When Rb (elemental rubidium) in No. 229 is calculated with PBEsol, the mean density of states in a window of roughly ±0.4 eV centred on EF is 0.873 states/eV per atom.
When TiPt3Si4 in No. 6 is calculated with WC, the mean density of states in a window of roughly ±0.4 eV centred on EF is 0.492 states/eV per atom.